SiO2 glass with six Si atoms per OH group (represented by Si36O75H6), one NO molecule
functional: transition-state theory on PBE0-D3(BJ) on r²SCAN+rVV10 geometries
remark: not checked against measurements; the glass is a bond-switching model; the search can miss sites where the gas takes an electron or reacts; uncertain by an order of magnitude or more; a real film may be far more permeable; in some cells the top is approximate, as no saddle converged, or what the saddle joins is unconfirmed
log₁₀[P/(mol m⁻¹ s⁻¹ Pa⁻¹)] for the dilute gas at 25 °C, 5-cell median: -26.7
log₁₀[P/(mol m⁻¹ s⁻¹ Pa⁻¹)] for the dilute gas at 200 °C, 5-cell median: -22.5
log₁₀[P/(mol m⁻¹ s⁻¹ Pa⁻¹)] for the dilute gas at 400 °C, 5-cell median: -20.2

Y2O3 glass, one N2 molecule, at one cell's bottleneck, in a ring of 4 Y and 4 O atoms, centred 1.91 Å from the nearest atom of the undisturbed glass, closest contact N to O 2.32 Å
functional: transition-state theory on r²SCAN+rVV10
remark: not checked against measurements; a learned potential made the glass; uncertain by an order of magnitude or more; a real film may be far more permeable
common logarithm of that cell's permeation coefficient in mol/(m s Pa) for a dilute gas at 25 °C: -58.4
common logarithm of that cell's permeation coefficient in mol/(m s Pa) for a dilute gas at 200 °C: -42.6
common logarithm of that cell's permeation coefficient in mol/(m s Pa) for a dilute gas at 400 °C: -34.5

amorphous SiO2 structure of typical density obtained via bond-switching moves, one Cl2 molecule, at one cell's bottleneck, in a ring of 8 Si and 8 O atoms, centred 2.08 Å from the nearest atom of the undisturbed glass, closest contact Cl to O 2.68 Å
functional: transition-state theory on r²SCAN+rVV10
remark: not checked against measurements; the glass is a bond-switching model; may hold only below about 10^4 Pa; uncertain by an order of magnitude or more; a real film may be far more permeable
common logarithm of that cell's permeation coefficient in mol/(m s Pa) for a dilute gas at 25 °C: -42.9

InGaZnO4 glass, one Ar atom
functional: transition-state theory on PBE0-D3(BJ) on r²SCAN+rVV10 geometries
remark: not checked against measurements; a learned potential made the glass; uncertain by an order of magnitude or more; a real film may be far more permeable; in some cells the gas only turns or shifts at the saddle, or the barrier is only a lower bound for its path, or a lower path may be missing, or the top is approximate, as no saddle converged, or one of the path's saddles is unconfirmed, so the barrier may be too low
log₁₀[P/(mol m⁻¹ s⁻¹ Pa⁻¹)] for the dilute gas at 25 °C, 5-cell median: -86.4
log₁₀[P/(mol m⁻¹ s⁻¹ Pa⁻¹)] for the dilute gas at 200 °C, 5-cell median: -59.8
log₁₀[P/(mol m⁻¹ s⁻¹ Pa⁻¹)] for the dilute gas at 400 °C, 5-cell median: -46.3